We ran rSCAN on a freestanding sheet of molybdenum disulfide (bilayer, one layer rotated by 180°, S directly above S) and found that its ionization potential is 5.92 eV.
When Hg2SiGeN4 (space group P3m1, trigonal) (m/n superlattice, m = 2, n = 2) is calculated with MACE-MPA-0 (machine-learned potential), the formation energy is 0.38 eV/atom.
When AlPt2LaSi (space group P4/nmm, tetragonal) is calculated with optB88-vdW, the average DOS within approximately ±0.4 eV of the Fermi level is 0.533 states/eV per atom.
We ran GGA-PBE on PbSnGe2P2As2 (space group Cm, monoclinic) (m/n superlattice, m = 2, n = 2) (remark: doubtful: it includes the strain energy of another functional's geometry) and found that its formation energy is 0.08 eV/atom.